First-principles data

Within DFT-PBEsol, the magnesium chromium hydride MgCrH6 (R-3, no. 148) is found to have a N(E) within ~0.2 eV of E_F of 0.112 states/eV per atom, a spin polarization P close to the Fermi level of -20.95 % and a largest atomic spin magnetic moment of 2.196 μ_B.